DFT (r2SCAN) predicts that Cd on ZnSe(110) has a γ_int of 0.05 J m⁻².
DFT (r2SCAN) predicts that an ErAu2/GaN (0001) stack has a γ_int of 1.06 J m⁻².
DFT (r2SCAN) gives a Ni4B3/AlP (001) stack a γ_int of 1.28 J m⁻².
DFT (r2SCAN) gives an Au5Sn/AlN (0001) stack a γ_int of 1.45 J m⁻².
DFT (r2SCAN) gives a WGe2/Si (100) stack a γ_int of 1.14 J m⁻².
DFT (r2SCAN) gives an AuPb3/CdZnTe2 (110) stack a γ_int of 0.39 J m⁻².
DFT (r2SCAN) predicts that HfRh on 6H-SiC(000-1) has a γ_int of 1.34 J m⁻².
DFT (r2SCAN) gives a PdGe/GaSb (110) stack a γ_int of 0.53 J m⁻².